Simulation summary

In3Mg2 (space group R-3m), (10-11) slab, 11.5 Å film by DFT-PBEsol => electronic density of states near the Fermi level (within about 0.2 eV) 0.414 states/eV per atom
NbSeTi (space group P4/nmm), two-dimensional (2D) nanosheet, 1 layer by r2SCAN+D3(BJ) => electronic density of states near the Fermi level (within about 0.2 eV) 0.569 states/eV per atom
BiInO2 (space group P6_3/mmc) by r2SCAN+D3(BJ) => electronic density of states near the Fermi level (within about 0.2 eV) 0.129 states/eV per atom
Ba5O4 (space group I4/m), (100) slab, 8.7 Å film by DFT (r2SCAN) => electronic density of states near the Fermi level (within about 0.2 eV) 0.399 states/eV per atom
Mg3RhPt2 (space group P-3m1), (10-10) surface, 7.6 Å film by DFT-PBEsol => electronic density of states near the Fermi level (within about 0.2 eV) 0.467 states/eV per atom
Mg5Au3 (space group I4/mcm), (100) surface, 10.6 Å film by r2SCAN+SOC => electronic density of states near the Fermi level (within about 0.2 eV) 0.366 states/eV per atom
CoSiTa4 (space group P4/mcc), (101) slab, 3.9 Å film by HISS => electronic density of states near the Fermi level (within about 0.2 eV) 0.661 states/eV per atom
GeIn4S3 (space group I4/mmm), (100) slab, 8.4 Å film by DFT-PBEsol => electronic density of states near the Fermi level (within about 0.2 eV) 0.255 states/eV per atom
SrZn (space group Pnma) by DFT (r2SCAN) => electronic density of states near the Fermi level (within about 0.2 eV) 0.805 states/eV per atom
molybdenum phosphide (space group I4_1md), (110) slab, 5.6 Å film by hybrid DFT (HSE06) => electronic density of states near the Fermi level (within about 0.2 eV) 0.731 states/eV per atom
AlCo2Cu2 (space group I4/mmm) by DFT-PBEsol => electronic density of states near the Fermi level (within about 0.2 eV) 1.034 states/eV per atom, near-EF spin polarization -59.12 %, GH 73.45 GPa, modulus of elasticity (Hill average) 194.7 GPa, single-crystal elastic constant C11 234.1 GPa, single-crystal elastic constant C12 156.0 GPa
AgFe2Pd6, (001) slab, about 8 Å thick (on the ordered crystal's own axes) by HSE12s => electronic density of states near the Fermi level (within about 0.2 eV) 0.268 states/eV per atom, near-EF spin polarization -18.75 %, maximum site-projected spin moment 3.672 Bohr magnetons
Fe2Co2Ni (space group I4mm), (100) surface, 7.4 Å film by DFT (r2SCAN) => electronic density of states near the Fermi level (within about 0.2 eV) 0.747 states/eV per atom, near-EF spin polarization -59.31 %, maximum site-projected spin moment 3.105 Bohr magnetons
Zr3NbCu2 (space group P4/mmm), (110) surface, 9.3 Å film by hybrid DFT (HSE06) => electronic density of states near the Fermi level (within about 0.2 eV) 0.842 states/eV per atom
CoCrPt2 (space group I4/mmm), (100) slab, 3.7 Å film by DFT (r2SCAN) (remark: not the ground state) => electronic density of states near the Fermi level (within about 0.2 eV) 1.131 states/eV per atom, near-EF spin polarization -2.37 %, maximum site-projected spin moment 3.850 Bohr magnetons
HfMoNiTi (space group F-43m), (110) slab, 8.8 Å film by DFT (r2SCAN) => electronic density of states near the Fermi level (within about 0.2 eV) 0.792 states/eV per atom
CTaTiZn, (11-20) slab, about 9 Å thick (on the ordered crystal's own axes), with Hf for the outermost Ti by HSE12s+SOC => electronic density of states near the Fermi level (within about 0.2 eV) 0.396 states/eV per atom
B6Sc2Ti (space group P6/mmm), (10-10) slab, 9.3 Å film by TM => electronic density of states near the Fermi level (within about 0.2 eV) 0.305 states/eV per atom
Ge2Mo2Si8W3 (space group C2/m), (001) slab, 11.4 Å film by DFT (r2SCAN) => electronic density of states near the Fermi level (within about 0.2 eV) 0.433 states/eV per atom
PdV4 (space group Fmmm), (100) slab, 7.7 Å film by DFT-PBEsol => electronic density of states near the Fermi level (within about 0.2 eV) 1.302 states/eV per atom
BaNi2SbSn (space group P4/nmm), (100) slab, 4.5 Å film by BEEF-vdW => electronic density of states near the Fermi level (within about 0.2 eV) 0.941 states/eV per atom
Mg2PdBi (space group P4/mmm), (110) surface, 7.0 Å film by r2SCAN+SOC => electronic density of states near the Fermi level (within about 0.2 eV) 0.270 states/eV per atom
InBi2Se4 (space group R-3m), sheet, 1 layer by HSE06+D3(BJ) => electronic density of states near the Fermi level (within about 0.2 eV) 0.662 states/eV per atom
TaW4 (space group I4/m) by r2SCAN+SOC => electronic density of states near the Fermi level (within about 0.2 eV) 0.343 states/eV per atom
Bi2HgSn (space group Fm-3m) by MGGAC (remark: doubtful) => electronic density of states near the Fermi level (within about 0.2 eV) 0.644 states/eV per atom, mean Fermi velocity ⟨vF⟩ 8.506 10⁵ m/s
CaZn (space group Pm-3m) by DFT (LDA) => electronic density of states near the Fermi level (within about 0.2 eV) 0.689 states/eV per atom, mean Fermi velocity ⟨vF⟩ 6.003 10⁵ m/s
InZnZr2 (space group Pmmm) by vdW-DF2 => electronic density of states near the Fermi level (within about 0.2 eV) 0.756 states/eV per atom, mean Fermi velocity ⟨vF⟩ 3.438 10⁵ m/s
Bi2PY3 (space group P-3m1) by N12 => electronic density of states near the Fermi level (within about 0.2 eV) 0.260 states/eV per atom
BaNi3 (space group R-3m) by hybrid DFT (HSE06) => electronic density of states near the Fermi level (within about 0.2 eV) 0.545 states/eV per atom, mean Fermi velocity ⟨vF⟩ 4.744 10⁵ m/s
LaN2 (space group Fm-3m), (110) slab, 4.1 Å film by MS-PBEl => electronic density of states near the Fermi level (within about 0.2 eV) 0.721 states/eV per atom
PdNiTe (space group Pnma), (010) surface, 9.4 Å film by DFT (LDA) => electronic density of states near the Fermi level (within about 0.2 eV) 0.620 states/eV per atom
Ga4NiTi5 (space group P4/mmm) by hybrid DFT (HSE06) => electronic density of states near the Fermi level (within about 0.2 eV) 0.564 states/eV per atom